## SnNaP (R3m)
DFT (r2SCAN) results
density ρ: 3.689 g/cc
average nearest-neighbor distance: 2.722 Å
a-axis lattice constant: 3.881 Å
c lattice constant: 17.88 Å
mean distance d_avg of the 3 nearest atoms from the Na site: 2.967 Å

## ordered CdS0.25Se0.25Te0.5 (R3m)
PET-OMat-S (machine-learned potential) results
Voigt–Reuss–Hill shear modulus: 14.68 GPa
VRH-averaged elastic modulus E: 39.26 GPa
elastic modulus C11: 63.48 GPa
elastic modulus C12: 29.57 GPa
elastic modulus C13: 26.61 GPa
elastic modulus C33: 69.70 GPa